hexagonal La2O3 (space group P-3m1), F on O's site next to a vacancy of O, charge -2, spin 3/2, on the O site with 6 La at a mean 2.73 Å and the O site with 4 La at a mean 2.39 Å, about Cs symmetry, nucleus: La with 6 O at 2.41 to 2.86 Å, 3.69 Å from the atom with the most spin
functional: PBEsol on HSE06 geometries
remark: hardly checked against measurements for such a metal; the ground state is unsure; the orbital term is left out, and may be large; the isotropic part lacks core polarization
¹³⁹La Fermi contact hyperfine coupling: 0.44 MHz
b(¹³⁹La) (A∥ = a_iso + 2b): 0.67 MHz